Simulation summary

* tetragonal HfO2, (001) biaxial strain, ε = +0.8%: GW (G0W0 from PBE) calculated band gap 6.22 eV [observed: unstrained HfO2 (phase not stated): band gap = 6.0 eV]
* CrMo5W2N8 (#6), [010] axis strained by -3%, remaining dimensions unchanged: DFT-PBE calculated band gap 0.00 eV